hybrid DFT (HSE06) predicts that K substituting for Sc in AlB2-type ScB2 (P6/mmm) (1 in 8) has a density of states within about 0.4 eV of the Fermi level of 0.213 states/eV per atom.
DFT (r2SCAN) gives Ge_Si in CaFe2Si2 (I4/mmm) (1 in 10) a density of states within about 0.4 eV of the Fermi level of 0.525 states/eV per atom, a spin polarisation near the Fermi level of 9.52 %, a net spin moment of the cell of 20.34 μB and a largest spin moment on one atom of 2.335 μB.
hybrid DFT (HSE06) predicts that the (100) surface of Cs2GeF2Cl4 (I4/mmm) (10.5 Å film) has a calculated band gap of 4.62 eV.
DFT (r2SCAN) predicts that a (10-10) thin film of Au6BaSr2 (about 7 Å thick ({11-20} on the underlying hexagonal axes), with Pt for the outermost Au) has a density of states within about 0.2 eV of the Fermi level of 0.652 states/eV per atom.
In the lab, undoped MnSb2S4 (phase not stated) shows a band gap of 1.0 eV (600 to 750 K, thermal gap, electrical conductivity). r²SCAN+rVV10 predicts that Cl substituting for S (site 2 of 4) in MnSb2S4 (P-1) (1 in 16) (remark: not the ground state; doubtful: the moment doesn't fit the electron count, so bands are partly filled on this k-mesh) has a calculated widest gap near the Fermi level of 0.888 eV and a calculated gap between filled and empty levels of 0.000 eV.
PET-OMat-S (machine-learned potential) gives AuHf4S8 (F-43m) a formation energy of -1.38 eV per atom.
BLYP gives As2BGa2Sb (Imm2) a hole mass (harmonic mean over directions) of 0.109 m_e.
PBEsol+SOC gives Gd2In3Yb (P-3m1) (remark: doubtful: the cell and its end members may not have kept one structure) an energy of mixing from YbIn and GdIn in the Pm-3m structure of 3.876 meV/atom.
PET-OMAD-S (machine-learned potential) gives Zn substituting for B (site 1 of 2) in InAl3B2As6 (P1) (1 in 8) a substitution energy of -1.92 eV.
hybrid DFT (HSE06) predicts that neutral V_O (next to 1 W) in h-tungsten trioxide (P6_3/mcm) (24-atom cell, O-rich) (remark: doubtful: it includes the strain energy of another functional's geometry) has a formation energy of 4.88 eV.
DFT (r2SCAN) predicts that Au substituting for Ru in YRu2Ga2B (P4/mmm) (1 in 8) has a substitution energy of 1.88 eV.
DFT (r2SCAN) predicts that a (100)-oriented surface of AuCu2Zn (I-4m2) (5.6 Å film) has a calculated band gap of 0.00 eV.
HISS+SOC predicts that the (001) surface of CsAuSe3 (C2/c) (14.1 Å film) has an ionization potential of 5.73 eV.
DFT (PBEsol) predicts that Ru10SiGe (C2/m) has a density of states within about 0.4 eV of the Fermi level of 1.045 states/eV per atom and an energy of mixing from Ru5Ge and Ru5Si in the Cmmm structure of 1.559 meV/atom.
HSE06+D3(BJ) gives NbMoSe4 (C2/m) (remark: doubtful: it includes the strain energy of another functional's geometry) a formation energy of -0.82 eV per atom.
DFT (r2SCAN) gives H_O in alpha-titanium(III) oxide (4.17% H) a lattice constant a of 5.078 Å, a lattice constant c of 13.84 Å, a mean distance from the doped site to its 4 nearest neighbours of 2.049 Å and a change in volume per atom of -0.002 %.
DFT (LDA) predicts that neutral V_C (next to 4 Nb and 2 Ti) in C6Nb4TaTi (P1) (36-atom cell, from the pure elements) (remark: doubtful: it includes the strain energy of another functional's geometry) has a formation energy of 0.39 eV.
r²SCAN+D3(BJ)-ATM gives AgBiOSe (P4/nmm) a mean electron effective mass of 0.20 electron masses.
DFT (r2SCAN) gives the (001) surface of CaCu4P2 (P42/mnm) (5.6 Å film) a mean distance to the nearest neighbour of 2.347 Å, a distance between the film's outermost nuclei of 4.161 Å and a shortest distance between two atoms of 2.264 Å.
DFT (r2SCAN) predicts that neutral Sb_i in AsHfSbZr (P-3m1) (32-atom cell) has a density of states within about 0.4 eV of the Fermi level of 0.381 states/eV per atom.
DFT (r2SCAN) predicts that P_O in spinel zinc gallate (Fd-3m) (1 in 16) has a lattice constant a of 8.465 Å, a mean distance from the doped site to its 4 nearest neighbours of 2.278 Å and a change in volume per atom of 5.004 %.
sX-LDA gives a (11-20)-oriented surface of AlAsCaO (P6_3mc) (3.9 Å film) a calculated band gap of 2.54 eV.
DFT (r2SCAN) predicts that neutral V_Se in Br2F4Rb2Se (I4/mmm) (36-atom cell, from the pure elements) has a formation energy of 3.67 eV.
hybrid DFT (HSE06) gives a (11-20)-oriented surface of CuNiYZn (R3m) (4.1 Å film) a density of states within about 0.2 eV of the Fermi level of 0.404 states/eV per atom.
hybrid DFT (HSE06) gives a (10-10)-oriented surface of thallium cobalt trichloride (P6_3/mmc) (17.6 Å film) a net magnetic moment of 0.60 μB per atom.
SOGGA gives neutral O_i in La3Sb2Sn (Immm) (30-atom cell) a density of states within about 0.4 eV of the Fermi level of 0.588 states/eV per atom.
hybrid DFT (HSE06) gives a (010)-oriented surface of AgO8ScTe2 (Cmmm) (10.7 Å film) an electron affinity of 5.53 eV.
BEEF-vdW predicts that Mg5Sc4 (I4/mmm) (remark: doubtful: the average over energy may be far from the value at the Fermi level itself, and can even change the other way) has a density of states within about 0.4 eV of the Fermi level of 1.018 states/eV per atom.
DFT (LDA) predicts that O3SbSr (R3) has a calculated band gap of 2.38 eV.
hybrid DFT (HSE06) gives F substituting for O (next to 1 Ni and 3 Sc) in CaSc4NiO8 (R3m) (1 in 16) a calculated widest gap near the Fermi level of 2.465 eV, a calculated gap between filled and empty levels of 2.465 eV, a net spin moment of the cell of 3 μB and a largest spin moment on one atom of 1.739 μB.
r²SCAN+D3(BJ)-ATM gives CsK2Li3O12Se3 (Imm2) a highest zone-centre vibration of the computed cell of 974.1 cm⁻¹.
DFT (r2SCAN) predicts that Sb substituting for Si in Sc2AlSi2 (C2/m) (1 in 12) has a density of states within about 0.4 eV of the Fermi level of 0.417 states/eV per atom.